Computed values

r²SCAN+rVV10 run on bare Ru(0001), surface Ru atom (bonded to H and 9 Ru, and to C of the adsorbate; 0.1 Å above the adsorbate-free surface's top heavy atom) beside the adsorbed product of the step NMe2* → MeN=CH2* + H* (earlier: NMe2 is adsorbed alone), coverage 0.99 per nm² (remark: the product may have lower forms) finished: ruthenium–hydrogen bond length = 1.83 Å, shortest Ru–Ru bond = 2.65 Å, length of the longest ruthenium–ruthenium bond = 2.74 Å, Ru–C bond length to the adsorbate = 2.12 Å
r2SCAN meta-GGA run on a-InGaZnO4 obtained at a quenching rate of 270 K ps⁻¹, In atom (bonded to 5 O; 3.52 Å from the defect) at an O vacancy holding one H (charge +1; as H on metal; the missing O was bonded to 2 In and 1 Ga; nearest metals Ga at 1.9 Å, In at 2.1 Å, In at 2.5 Å, Ga at 3.5 Å and In at 3.5 Å) (remark: not checked against measurements; a learned potential made the glass; without the cell's charged background, about 0.2 eV higher per unit of positive charge; with the core hole its sign may differ) finished: initial-state contribution to the In 1s binding energy shift from the average over In atoms in the defect-free film = 0.09 eV, ΔEB(In 1s, initial state) with respect to the same site in the defect-free cell = 0.11 eV
harmonic transition-state theory on RPBE//rev-vdW-DF2 run on AlH(N(CH3)3)* decomposition to AlH* and N(CH3)3* on the aluminum-terminated (110) surface of Al3Ta finished: log10 kf(200 °C) in s⁻¹ = 7.7, log10 kf(300 °C) in s⁻¹ = 8.7, log10 kf(400 °C) in s⁻¹ = 9.5, log10 of the reverse rate coefficient in s⁻¹ per surface site at 300 °C, for unit coverages of the reacting species = 9.7
r²SCAN+rVV10 run on β-Si3N4(10-10) after 0.8 exchange reactions per nm² on the bare surface, each replacing 2 N with 3 O, surface area of 1.32 nm² per cell (remark: a rebuilt layer, which a real surface needn't reach) finished: mean Bader charge of added O bonded to 2 Si = -1.67 e, mean length of the O-Si bonds formed by added O with Si coordination number 2 = 1.654 Å
DD-RSH-CAM run on sinoite (disilicon dinitride oxide), C at the N position (CN) (remark: the host's gap may be too wide; this method missed its lab check) finished: acceptor level (0/-) above Ev = 3.81 eV, acceptor level (0/-) below Ec = 4.29 eV
PBEsol (partly with r²SCAN force constants) + T-matrix and Boltzmann transport run on 4H-silicon carbide, Pb at the C position (PbC), 4H, hexagonal carbon site, neutral charge state, defect density 1e20 cm⁻³ (remark: the same calculation in r2SCAN missed its lab check; from a small supercell, whose images affect the defect strongly) finished: mean phonon-defect scattering rate at 2 THz (force-constant perturbation only) = 0.16 ns⁻¹, mean phonon-defect scattering rate at 3 THz (force-constant perturbation only) = 0.87 ns⁻¹, mean phonon-defect scattering rate at 4 THz (force-constant perturbation only) = 3.2 ns⁻¹, mean phonon-defect scattering rate at 6 THz (force-constant perturbation only) = 45 ns⁻¹, mean phonon-defect scattering rate at 8 THz (force-constant perturbation only) = 170 ns⁻¹, mean phonon-defect scattering rate at 12 THz (force-constant perturbation only) = 100 ns⁻¹
harmonic transition-state theory on optB88-vdW//rev-vdW-DF2 run on Al(CH3)3* + RuF5* -> Al(CH3)3F* + RuF4* on Al-terminated RuAl (100) (remark: the same calculation in rev-vdW-DF2 missed its lab check on barriers; DFT didn't follow the whole path) finished: log10 of the reverse rate coefficient in s⁻¹ per surface site at 300 °C, for unit coverages of the reacting species = -5.8
HSE06-D3(BJ)//r²SCAN+rVV10 run on amorphous SiO2 with 1.4 free OH per nm², ligand transfer O* + SF4 → O-SF3* + F*, which hands F to a top Si atom (originally bonded to 4 O), 1.45 nm² cell (remark: not checked against measurements; one patch of a glass that a learned potential made; other bonds change too; the site is in a strained three-membered ring; the surface is metastable, as it has a lower form) finished: energy change from the separated reactants to the product = -1.75 eV
HSE06 hybrid DFT run on ZrO2:(In,Nb) in the polar Pca2₁ phase, on 3.12% and 3.12% of cation sites respectively, fully relaxed, single Zr30InNbO64 SQS (remark: not checked against measurements) finished: bulk modulus (Voigt–Reuss–Hill average) = 200 GPa, GH = 106 GPa
RPBE run on Co(0001) with Cu in a quarter of its top layer (remark: the added element's arrangement is assumed) finished: mean d-band energy of surface-layer Co relative to the Fermi energy = -1.37 eV, mean d-band energy of surface-layer Cu relative to the Fermi energy = -2.53 eV
transition-state theory on HSE06-D3(BJ)//r²SCAN+rVV10 run on (111) face of silicon capped with hydrogen atoms, reaction H* + H* → H2(g) (recombinative desorption) at two neighbouring top atoms (Ge-H and Ge-H), A = 1.15 nm² per surface cell (remark: r2SCAN+rVV10 missed its lab check on barriers) finished: log10(k/s⁻¹) at 400 °C = 0.0, log10(k/s⁻¹) at 600 °C = 3.2, log10(k/s⁻¹) at 800 °C = 5.2, log10(k/s⁻¹) at 1000 °C = 6.6
HSE06 on r²SCAN geometries run on amorphous In-Ga-Zn oxide (In:Ga:Zn = 1:3:2), O atom (neighbours Ga at 1.90 Å (which has 5 O), Ga at 1.96 Å (5 O), Zn at 2.03 Å (4 O), Zn at 2.12 Å (5 O); 2.67 Å from the defect) at interstitial H (charge 0; as H on metal; nearest metals Zn at 1.6 Å, Ga at 2.5 Å, Zn at 2.8 Å, Ga at 3.0 Å and In at 3.2 Å) (remark: a learned potential made the glass; the structure isn't a minimum in HSE06; this form is never the stable one in HSE06) finished: isotropic ¹⁷O hyperfine constant a_iso = -29.0 MHz, smallest-magnitude ¹⁷O A-tensor principal component = -13.2 MHz, principal ¹⁷O hyperfine coupling constant of intermediate magnitude = -13.3 MHz, largest-magnitude ¹⁷O A-tensor principal component = -60.5 MHz
r²SCAN+rVV10 run on bare TiN(100) surface, reaction [C5H4N]* + MoO2Cl2 → Cl* + [C5H4N]MoO2Cl* at a full inhibitor layer of pyridine (bound by pyridine → C5H4N* + ½ H2; 4.5 per nm²), A = 1.78 nm² per cell (remark: not checked against measurements) finished: reaction energy from the separated reactants to the adsorbed products = 0.30 eV
RPBE//ωB97M-V run on gas-phase reaction AlH2I → AlH + HI (remark: the same calculation in ωB97M-V missed its lab check on main-group barriers; the saddle lies below the separated products) finished: enthalpy barrier at 298 K for one step = 209.3 kJ mol⁻¹
rev-vdW-DF2 run on the reaction Cu(CH3C(O)CHC(CH2)O)(P(CH3)3)* → Cu(P(CH3)3)* + CH3C(O)CHC(CH2)O* on Cu(111) (remark: this method puts whole depositions too far uphill) finished: ΔrE for separately adsorbed species = 0.44 eV
rev-vdW-DF2 run on Ni(Me-amd)2 adsorbed on Al/Ni-terminated NiAl(110) precovered with 4.9 CN per nm², 1.64 nm² cell, Me-amd: N,N'-dimethylacetamidinate finished: net Bader charge of the adsorbate = -1.86 e, ΔΦ_ads = -0.81 eV, top harmonic vibrational frequency of the adsorbed species = 3110 cm-1
r²SCAN-D4//ωB97X-D3(BJ) run on the gas-phase dissociation AlCl2(NiPr2) → AlCl(NiPr2) + Cl (remark: not checked against measurements) finished: bond dissociation energy at 0 K = 5.00 eV
HSE06 (partly with r²SCAN force constants) + T-matrix and Boltzmann transport run on zinc-blende aluminum phosphide (F-43m, No. 216), H at the P position (HP), off-centre H configuration with q = +2, phonon–electron scattering omitted (remark: the same calculation in r2SCAN missed its lab check on dopants that give free carriers; the defect's scattering is probably a little low) finished: defect density threshold for 10% suppression of κph at T = 300 K = 4.1e+18 cm⁻³, defect density threshold for 50% suppression of κph at T = 300 K = 5.1e+19 cm⁻³
r2SCAN meta-GGA run on MgO (magnesium oxide), S at the O position (SO), ground-state configuration in each charge state (remark: not checked against measurements) finished: relaxation volume in charge state 0 = 17.0 Å³, dE_f/dε for biaxial strain in the (001) plane, tension positive, q = 0 = -245 meV/%, strain coefficient of the formation energy for uniaxial stress along [110], tension positive, charge state q = 0 = -116 meV/%
r²SCAN+rVV10 run on wz-Al0.75Sc0.25N with Hf and compensating vacancies on 6.25% and 2.08% of the cation lattice sites, respectively, single-domain (0001) epitaxial film, +2% biaxial strain, alloy modeled by one Al32Sc12Hf3N48 SQS (remark: this method missed its lab check; functionals disagree widely) finished: effective thin-film piezoelectric coefficient d33,f (substrate-clamped, along the surface normal) = 19.24 pm/V
harmonic transition-state theory on RPBE//rev-vdW-DF2 run on loss of one F atom from adsorbed SiF2N(CH3)2 to the surface, forming SiFN(CH3)2* and F*, on Si-terminated NiSi2(111) finished: log10 kf(200 °C) in s⁻¹ = 4.6, log10 kf(300 °C) in s⁻¹ = 6.1, log10 kf(400 °C) in s⁻¹ = 7.1, log10 of the reverse rate coefficient in s⁻¹ per surface site at 300 °C, for unit coverages of the reacting species = 5.0
ωB97X-D3(BJ) run on gaseous ScCl2(SMe)⁺, doublet, cation of: dichloro(methanethiolato)scandium finished: ZPE correction = 1.113 eV, lowest vibrational frequency in the harmonic approximation = 35 cm-1, maximum harmonic vibrational wavenumber = 3200 cm-1
harmonic transition-state theory on RPBE//rev-vdW-DF2 run on SiH3SiH2(ads) → SiH3(ads) + SiH2(ads) on W(110) (remark: an adsorbate has partly split; the path may rise further; the barrier may be far too high, as the path may not begin at the reactant's lowest pose; only an estimate, as no saddle converged; further bonds break past the saddle) finished: log10 kf(200 °C) in s⁻¹ = -8.4, log10 kf(300 °C) in s⁻¹ = -4.5, log10 kf(400 °C) in s⁻¹ = -1.7
B2GP-PLYP-D3(BJ)//ωB97X-D3(BJ) run on gas-phase dissociation InMe(nBu) → In(nBu) + CH3 (remark: not checked against measurements) finished: bond dissociation energy at 0 K = 1.04 eV